DFT results

ZrNiSb in Pnma, r2SCAN structure, axes b < a < c / r²SCAN + Boltzmann transport with a constant mean free path (remark: not checked against measurements) / transverse orbital magnetoresistance ratio averaged over three axes for field times mean free path of 100 T nm: 1.4 % / transverse orbital magnetoresistance ratio averaged over three axes for field times mean free path of 1000 T nm: 42 % / three-axis-averaged longitudinal orbital magnetoresistance at Bλ = 100 T·nm: 0.83 % / three-axis-averaged longitudinal orbital magnetoresistance at Bλ = 1000 T·nm: 23 %